Calculated properties

cubic yttria, Sb<sub>Y</sub> center, Y sublattice position coordinated by 6 O atoms, mean separation 2.28 Å, total spin magnetization 0 μB (charge state 0), 1 μB (charge state -1), metastable state of the -1 defect by r2SCAN (remark: one charge is never the lowest (negative U); the host also self-traps holes; such energies were too low in their lab check) -> classical (Franck-Condon) emission energy for radiative hole capture at charge -1 2.36 eV
α-aluminum oxide in R-3c, #167, Te<sub>O</sub> center, net spin moment: 1 μB for charge +3, 0 μB for charge +2, metastable defect configuration for charge +2 by r2SCAN (remark: one charge is never the lowest (negative U); such energies were too low in their lab check) -> E<sub>em</sub> for electron capture at q = +3 (vertical, if radiative) 2.85 eV, E<sub>opt</sub> (vertical), electron photoionization to the conduction band from charge +2 5.78 eV, classical (Franck-Condon) emission energy for radiative hole capture at charge +2 1.37 eV, E<sub>opt</sub> (vertical), hole photoionization to the valence band from charge +3 4.30 eV
ordered Hf<sub>0.5</sub>Zr<sub>0.5</sub>O<sub>2</sub> in Pc, #7, Va<sub>Zr</sub>-Va<sub>O</sub> pair, O site, 1 Hf + 2 Zr neighbours at a mean 2.11 Å, net moment 0 μB at charge -2 and 1 μB at charge -3 by HISS (remark: the host also self-traps holes; such values missed their lab check) -> classical (Franck-Condon) emission energy for radiative hole capture at charge -3 4.42 eV
monoclinic ZrO2 in P21/c, interstitial Zr, net spin 1 μB at charge +3 and 0 μB at charge +2 by DD-r2SCAN (remark: such values missed their lab check) -> E<sub>em</sub> for electron capture at q = +3 (vertical, if radiative) 1.13 eV, E<sub>opt</sub> (vertical), electron photoionization to the conduction band from charge +2 2.69 eV
silicon, Si<sub>i</sub>-As<sub>Si</sub> pair, M<sub>tot</sub> = 1 μ_B at q = 0, M<sub>tot</sub> = 0 μ_B at q = -1 by r2SCAN (remark: it has rearranged away from the named sites; such energies were too low in their lab check) -> E<sub>em</sub> for electron capture at q = 0 (vertical, if radiative) 0.14 eV, E<sub>opt</sub> (vertical), electron photoionization to the conduction band from charge -1 0.35 eV, classical (Franck-Condon) emission energy for radiative hole capture at charge -1 0.42 eV, E<sub>opt</sub> (vertical), hole photoionization to the valence band from charge 0 0.63 eV
rutile stannic oxide in P4<sub>2</sub>/mnm, #136, Ni<sub>Sn</sub> center, M<sub>tot</sub> = 1 μ_B at q = +1, M<sub>tot</sub> = 0 μ_B at q = 0 by DD-r2SCAN (remark: a lower electronic state was found; such values missed their lab check) -> E<sub>em</sub> for electron capture at q = +1 (vertical, if radiative) 1.81 eV, E<sub>opt</sub> (vertical), hole photoionization to the valence band from charge +1 2.17 eV
monoclinic HfO2 in P21/c, W on Hf's site next to interstitial H, net spin 2 μB at charge -1 and 1 μB at charge -2, in a metastable form at charge -1 by DD-r2SCAN (remark: the host also self-traps holes; such values missed their lab check) -> classical (Franck-Condon) emission energy for radiative hole capture at charge -2 3.82 eV
beta-Si3N4 in P63/m, Ti on Si's site next to a vacancy of N, on the N site with 3 Si neighbours at a mean 1.73 Å, net spin 0 μB at charge +3 and 1 μB at charge +2, in a metastable form at charge +2 by r2SCAN (remark: it has rearranged away from the named sites; one charge is never the lowest (negative U); such energies were too low in their lab check) -> E<sub>em</sub> for electron capture at q = +3 (vertical, if radiative) 3.45 eV, E<sub>opt</sub> (vertical), electron photoionization to the conduction band from charge +2 4.75 eV, classical (Franck-Condon) emission energy for radiative hole capture at charge +2 0.24 eV, E<sub>opt</sub> (vertical), hole photoionization to the valence band from charge +3 1.54 eV
zinc(II) selenide, Ti<sub>Zn</sub> center, M<sub>tot</sub> = 0 μ_B at q = +2, M<sub>tot</sub> = 1 μ_B at q = +1 by r2SCAN (remark: such energies were too low in their lab check) -> E<sub>em</sub> for electron capture at q = +2 (vertical, if radiative) 1.23 eV, E<sub>opt</sub> (vertical), electron photoionization to the conduction band from charge +1 1.86 eV, E<sub>opt</sub> (vertical), hole photoionization to the valence band from charge +2 0.65 eV
4H-SiC in P63mc, P on Si's site next to a vacancy of C, on the hexagonal site of Si and the quasi-cubic site of C, net spin 0 μB at charge +3 and 1 μB at charge +2, in a metastable form at charge +2 by HISS (remark: the pair isn't bound at some charges; such values missed their lab check) -> E<sub>em</sub> for electron capture at q = +3 (vertical, if radiative) 2.10 eV, E<sub>opt</sub> (vertical), electron photoionization to the conduction band from charge +2 3.32 eV, classical (Franck-Condon) emission energy for radiative hole capture at charge +2 0.36 eV, E<sub>opt</sub> (vertical), hole photoionization to the valence band from charge +3 1.58 eV
rutile TiO2 in P42/mnm, Hg on Ti's site, net spin 0 μB at charge +2 and 1 μB at charge +1 by r2SCAN (remark: one charge is never the lowest (negative U); depends on the cell's size; such energies were too low in their lab check) -> E<sub>em</sub> for electron capture at q = +2 (vertical, if radiative) 0.94 eV
gallium(III) arsenide, Mo<sub>Ga</sub> center, M<sub>tot</sub> = 2 μ_B at q = +1, M<sub>tot</sub> = 1 μ_B at q = 0 by r2SCAN (remark: the spin is unsure; such energies were too low in their lab check) -> E<sub>em</sub> for electron capture at q = +1 (vertical, if radiative) 0.20 eV, E<sub>opt</sub> (vertical), electron photoionization to the conduction band from charge 0 0.34 eV, classical (Franck-Condon) emission energy for radiative hole capture at charge 0 0.62 eV, E<sub>opt</sub> (vertical), hole photoionization to the valence band from charge +1 0.75 eV
β-Ga2O3 in C2/m, vacancy of Ga next to interstitial H, on the Ga site with 4 O neighbours at a mean 1.84 Å, net spin 1 μB at charge -1 and 0 μB at charge -2, in a metastable form at charge -1 by HSE06 (remark: such energies were too low in their lab check) -> E<sub>em</sub> for electron capture at q = -1 (vertical, if radiative) 1.32 eV, E<sub>opt</sub> (vertical), electron photoionization to the conduction band from charge -2 3.77 eV
hexagonal lanthana in P-3m1, #164, Cr<sub>La</sub> center, M<sub>tot</sub> = 2 μ_B at q = +1, M<sub>tot</sub> = 3 μ_B at q = 0 by DD-r2SCAN (remark: such values missed their lab check) -> E<sub>em</sub> for electron capture at q = +1 (vertical, if radiative) 1.22 eV, E<sub>opt</sub> (vertical), electron photoionization to the conduction band from charge 0 4.62 eV
rutile germania in P4<sub>2</sub>/mnm, #136, Cr<sub>Ge</sub> center, M<sub>tot</sub> = 2 μ_B at q = 0, M<sub>tot</sub> = 3 μ_B at q = -1 by r2SCAN (remark: such energies were too low in their lab check) -> E<sub>em</sub> for electron capture at q = 0 (vertical, if radiative) 0.60 eV, E<sub>opt</sub> (vertical), electron photoionization to the conduction band from charge -1 2.14 eV, classical (Franck-Condon) emission energy for radiative hole capture at charge -1 0.37 eV, E<sub>opt</sub> (vertical), hole photoionization to the valence band from charge 0 1.91 eV
wurtzite AlN in P63mc, Co on Al's site, net spin 5 μB at charge +1 and 4 μB at charge 0 by HSE06 (remark: such energies were too low in their lab check) -> E<sub>em</sub> for electron capture at q = +1 (vertical, if radiative) 4.48 eV, E<sub>opt</sub> (vertical), electron photoionization to the conduction band from charge 0 5.55 eV, E<sub>opt</sub> (vertical), hole photoionization to the valence band from charge +1 1.12 eV